Simulation summary

Q: What does r2SCAN+rVV10 give for Mg$_{4}$NiGeH$_{4}$ (#111)?
A: The volume is 13.1 Å³ per atom.